Calculated properties

Within Boltzmann equation in PET-OMat, on a structure that the potential relaxed and DFT didn't, HgFe2O4 (space group Fd-3m) (temperature: 300) (remark: without scattering by spins) is found to have a mean phonon thermal conductivity κph at 300 K from the Peierls-Boltzmann equation with a learned interatomic potential of 3.27 W/(m K), a largest principal value of the lattice thermal conductivity tensor at 300 K (machine learning interatomic potential, phonon BTE) of 3.27 W/(m K), a smallest eigenvalue of κ_lat (ML potential, phonon BTE, T = 300 K) of 3.27 W/(m K), a lattice thermal conductivity anisotropy ratio κ_max/κ_min at 300 K (BTE, machine-learned potential) of 1.00, a mean phonon thermal conductivity κph at 300 K for isotopically pure material (Boltzmann transport, machine-learned force field) of 3.31 W/(m K) and a κph(300 K) along a from Boltzmann transport with a machine-learned force field of 3.27 W/(m K).
PbS2 (space group Fd-3m) (temperature: 300) was studied in Boltzmann equation in PET-MAD, on a structure that the potential relaxed and DFT didn't, where its mean phonon thermal conductivity κph at 300 K from the Peierls-Boltzmann equation with a learned interatomic potential equals 2.87 W/(m K), its largest principal value of the lattice thermal conductivity tensor at 300 K (machine learning interatomic potential, phonon BTE) equals 2.87 W/(m K), its smallest eigenvalue of κ_lat (ML potential, phonon BTE, T = 300 K) equals 2.87 W/(m K), its lattice thermal conductivity anisotropy ratio κ_max/κ_min at 300 K (BTE, machine-learned potential) equals 1.00, its mean phonon thermal conductivity κph at 300 K for isotopically pure material (Boltzmann transport, machine-learned force field) equals 2.88 W/(m K) and its MLIP-predicted mean relative line width of the phonon modes at 300 K from the Peierls-Boltzmann equation equals 3.65 %.